Simulation summary

PBEsol run on Co2Pt4CuAl (space group Cm), (010) surface, slab thickness = 5.4 Å finished: work function Φ = 4.89 eV
MGGAC run on Ta2Mo5 (space group R-3m), (10-11) surface, slab thickness = 11.4 Å finished: work function Φ = 3.93 eV
HSE06 run on TiMo4S8Se2, neutral Se-on-Mo antisite defect (site 3 of 4) in a sheet, supercell size: 30 atoms (remark: doubtful) finished: work function Φ = 5.77 eV
PBEsol run on CaRh2GeP (space group I4mm), (100) surface, slab thickness = 8.0 Å finished: work function Φ = 4.07 eV
r2SCAN run on Sc3PtGa5 (space group P-62m), (10-10) surface, slab thickness = 17.2 Å finished: work function Φ = 3.81 eV
rMS-RPBEl run on TaPd3 (space group Pmmn), (100) surface, slab thickness = 4.5 Å finished: work function Φ = 4.91 eV
AM05 run on La8PdSn2 (space group C2/m), (001) surface, slab thickness = 19.3 Å finished: work function Φ = 2.32 eV
PBEsol run on Y2PdAuAl4 (space group Amm2), (010) surface, slab thickness = 8.7 Å finished: work function Φ = 4.08 eV
optPBE-vdW run on TaPd5Al4 (space group P4/mmm), (110) surface, slab thickness = 6.3 Å finished: work function Φ = 4.78 eV
PBEsol run on LiRuO3 (space group Pnma), (001) surface, slab thickness = 5.0 Å finished: work function Φ = 5.20 eV
r²SCAN+SOC run on Cu2GeSTe2 (space group Imm2), (100) surface, slab thickness = 8.3 Å finished: work function Φ = 5.17 eV
r²SCAN+rVV10 run on V5Cu (space group Cmmm), (010) surface, 6.0 Å film finished: work function Φ = 4.95 eV
OFR2 run on WTiO4 (space group I41md), (110) surface, slab thickness = 11.9 Å finished: work function Φ = 4.57 eV
PBEsol run on Hf5In2, thin film exposing the (100) face, approx. thickness: 13 Å, orientation: {211} (parent cubic basis), substitution: Zr for outermost Hf finished: work function Φ = 3.67 eV
r2SCAN run on BaMn2PAs (space group I4mm), (100) surface, slab thickness = 5.7 Å finished: work function Φ = 3.35 eV
PBEsol run on BiMnSe3 (space group P21/m), (010) surface, slab thickness = 3.6 Å finished: work function Φ = 4.72 eV
HISS run on Pd3Se (space group Cmcm), (100) surface, slab thickness = 11.5 Å finished: work function Φ = 4.38 eV
r²SCAN+SOC run on Sr5Au4Ge (space group P4/mmm), (110) surface, 10.6 Å film finished: work function Φ = 2.69 eV
PBEsol run on NiCu4, thin film exposing the (110) face, parent-cubic {210} orientation, with a thickness of about 8 Å finished: work function Φ = 4.57 eV
rev-vdW-DF2 run on Pt2Cu13 (space group P-1), (001) surface, slab thickness = 10.9 Å finished: work function Φ = 4.91 eV
r2SCAN run on MgZnBi, neutral Mg-on-Zn antisite in a sheet, 24-atom cell (remark: doubtful) finished: work function Φ = 3.85 eV
BEEF-vdW run on Ta5VMo4 (space group P4/mmm), (101) surface, slab thickness = 9.4 Å finished: work function Φ = 4.04 eV
SG4 run on Hf2Zr3C5 (space group C2/m), (100) surface, 19.0 Å film finished: work function Φ = 3.51 eV
r2SCAN run on Y4Au5In (space group P4/mmm), (110) surface, 7.5 Å film finished: work function Φ = 3.43 eV
PBEsol run on V5Pd7 (space group C2/m), (100) surface, slab thickness = 12.2 Å finished: work function Φ = 4.54 eV
HSE06 run on Co5CuGa4 (space group P4/mmm), (101) surface, slab thickness = 11.1 Å (remark: doubtful) finished: work function Φ = 4.17 eV
optB88-vdW run on PtInF6 (space group C2/m), two-dimensional crystal, 2L finished: work function Φ = 6.76 eV
PBEsol run on kotulskite (PdTe), (11-20) surface, slab thickness = 8.3 Å finished: work function Φ = 4.78 eV
r²SCAN+SOC run on LaScNi2Sn2 (space group P-3m1), (10-10) surface, slab thickness = 15.3 Å finished: work function Φ = 4.59 eV
PBEsol run on Rb2NiS2, thin film exposing the (010) face, around 11 Å in thickness, indices relative to the ordered structure's axes finished: work function Φ = 3.43 eV
r²SCAN+SOC run on HfZr5N5 (space group C2/m), (100) surface, slab thickness = 9.6 Å finished: work function Φ = 2.95 eV
r²SCAN+D3(BJ)-ATM run on Ag2AsS3 (space group Imm2), (010) surface, 11.4 Å film finished: work function Φ = 5.66 eV